Compound, Space group, Case, Method, Remark, Result
Ir2Zr2La, "I4/mmm, #139", -, TM, -, "near-Fermi-level density of states (DOS, window half-width ≈ 0.2 eV) 0.766 states/eV per atom"
RhV2, "Fd-3m, #227", on the lattice of Fe2Rh, r2SCAN, -, "near-Fermi-level density of states (DOS, window half-width ≈ 0.2 eV) 0.488 states/eV per atom"
RbIn4, I4/mmm, -, r2SCAN, -, "near-Fermi-level density of states (DOS, window half-width ≈ 0.2 eV) 0.309 states/eV per atom; direction-averaged Drude plasma frequency 4.543 eV; Drude ħω_p (ab-plane component) 5.234 eV; ωp ∥ c 2.670 eV; ρ0λ averaged over transport directions 23.45 10⁻¹⁶ Ω m²; ρλ figure of merit for basal-plane transport 17.94 10⁻¹⁶ Ω m²"
PtY3Mg3Si2, "P-62m, #189", -, SCAN, -, "near-Fermi-level density of states (DOS, window half-width ≈ 0.2 eV) 0.357 states/eV per atom"
Cd2Ca3As4, "C2/m, #12", -, GAM, -, "near-Fermi-level density of states (DOS, window half-width ≈ 0.2 eV) 0.138 states/eV per atom"
Hf2B, "R-3m, #166", -, LDA, -, "near-Fermi-level density of states (DOS, window half-width ≈ 0.2 eV) 0.508 states/eV per atom"
BeCdPH, "P3m1, #156", -, WC, -, "near-Fermi-level density of states (DOS, window half-width ≈ 0.2 eV) 0.166 states/eV per atom; average Fermi velocity 4.643 10⁵ m/s"
Ni2BaSi2N, "I4/mmm, #139", -, r2SCAN, -, "near-Fermi-level density of states (DOS, window half-width ≈ 0.2 eV) 0.424 states/eV per atom"
RuAgZn2, Fm-3m, -, LDA, -, "near-Fermi-level density of states (DOS, window half-width ≈ 0.2 eV) 0.311 states/eV per atom; average Fermi velocity 6.012 10⁵ m/s"
NiTiGe, "P-62m, #189", -, LDA, -, "near-Fermi-level density of states (DOS, window half-width ≈ 0.2 eV) 0.675 states/eV per atom"
CuCoMo6, "Pm-3, #200", -, AM05+SOC, -, "near-Fermi-level density of states (DOS, window half-width ≈ 0.2 eV) 1.142 states/eV per atom; largest orbital moment magnitude on any atom 0.057 Bohr magnetons"
Pt2FeCo, "I-4m2, #119", -, TM, not the ground state, "near-Fermi-level density of states (DOS, window half-width ≈ 0.2 eV) 0.693 states/eV per atom; average Fermi velocity 3.314 10⁵ m/s; spin polarisation near the Fermi level -8.61 %; highest spin moment of any atom 2.935 Bohr magnetons"
Y4AsBiSb2, "Cmmm, #65", -3.6% biaxial strain in the (001) plane, WC, -, "near-Fermi-level density of states (DOS, window half-width ≈ 0.2 eV) 0.161 states/eV per atom"
TiHf3C2N2, "Pmm2, #25", -, optB88-vdW, -, "near-Fermi-level density of states (DOS, window half-width ≈ 0.2 eV) 0.232 states/eV per atom"
Co3Si2, "R-3m, #166", on the lattice of Co3Ge2, r2SCAN, -, "near-Fermi-level density of states (DOS, window half-width ≈ 0.2 eV) 0.558 states/eV per atom; spin polarisation near the Fermi level -50.12 %; highest spin moment of any atom 0.749 Bohr magnetons"
In2GaAsBi2, "I-4m2, #119", on the lattice of In2GaAsSb2, r2SCAN, -, "near-Fermi-level density of states (DOS, window half-width ≈ 0.2 eV) 0.026 states/eV per atom"